The (11-20) surface of Y3C2 (P-3m1) (7.2 Å film) was studied in DFT-r2SCAN, where its average nearest-neighbor distance ⟨dNN⟩ equals 2.285 Å, its slab thickness between the outermost nuclei equals 5.496 Å and its minimum distance between any two atoms equals 2.220 Å.
Within DFT-HSE06, the (001) facet of SnSSe (#216) (10.6 Å thick) is found to have an average nearest-neighbor distance ⟨dNN⟩ of 2.570 Å, a slab thickness between the outermost nuclei of 8.498 Å and a minimum distance between any two atoms of 2.484 Å.
Within DFT-r2SCAN, the (110) facet of IrCo2Al (#123) (5.5 Å thick) is found to have an average nearest-neighbor distance ⟨dNN⟩ of 2.510 Å, a slab thickness between the outermost nuclei of 4.111 Å and a minimum distance between any two atoms of 2.481 Å.
Within DFT-PBEsol, a (0001) slab of Mg3Bi2 (trimagnesium dibismuthide) (about 14 Å thick, with antimony in place of the outermost bismuth) is found to have an average nearest-neighbor distance ⟨dNN⟩ of 2.864 Å, a thickness between the outermost atoms of 14.00 Å and a distance from a substituent to the closest unsubstituted atom of the slab of 2.725 Å.